Calculated properties

At the PBEsol level, Ga2Al2N3As (space group Pm) (+1% uniaxial strain along [100]) shows a longest distance from Al to its first shell of neighbours of 2.006 Å and a mean transverse strain of -0.217 %. According to r2SCAN+D3(BJ), AlB$_6$N$_7$ (space group Fmm2) has a longest distance from Al to its first shell of neighbours of 1.742 Å. At the PBE level, Ga2Al2As3Bi (space group Pm) (+1% uniaxial strain along [100]) shows a longest distance from Al to its first shell of neighbours of 2.692 Å. At the PBE level, low-temperature Mn$_4$Al$_{11}$ shows a longest distance from Al to its first shell of neighbours of 2.991 Å. At the PBEsol level, ordered Ga$_{0.375}$Al$_{0.625}$N (space group Cm) ((001) in-plane biaxial strain of -1.5%) shows a longest distance from Al to its first shell of neighbours of 1.899 Å and a strain normal to the (001) plane of 1.025 %. According to r2SCAN, In$_2$AlAsSb$_2$ (space group Imm2) ((100) in-plane biaxial strain of +1.2%) has a longest distance from Al to its first shell of neighbours of 2.688 Å and a strain normal to the (100) plane of -0.732 %. According to r2SCAN, ordered Ga$_{0.5}$Al$_{0.5}$ (space group C2/m) ((001) in-plane biaxial strain of +3%) has a longest distance from Al to its first shell of neighbours of 3.036 Å and a strain normal to the (001) plane of -2.556 %. According to PBEsol, Ag$_3$Al$_5$ (space group Amm2) (+2.25% [001] uniaxial strain) has a longest distance from Al to its first shell of neighbours of 2.917 Å and a mean transverse strain of -0.804 %. At the PBEsol level, In$_2$AlP$_2$As (space group Cm) (-2% [010] uniaxial strain) shows a longest distance from Al to its first shell of neighbours of 2.452 Å and a mean transverse strain of 0.554 %. At the PBE level, InGaAlN$_3$ (space group Cm) ((010) in-plane biaxial strain of -1.2%) shows a longest distance from Al to its first shell of neighbours of 1.959 Å and a strain normal to the (010) plane of 0.856 %. According to PBE, Cu$_3$Al (space group P4/mmm) (-4.5% [001] uniaxial strain, lateral dimensions fixed) (remark: doubtful) has a longest distance from Al to its first shell of neighbours of 2.597 Å. At the PBE level, NiAl$_5$ (space group C2/m) (-3% [100] uniaxial strain) shows a longest distance from Al to its first shell of neighbours of 2.930 Å and a mean transverse strain of 1.235 %.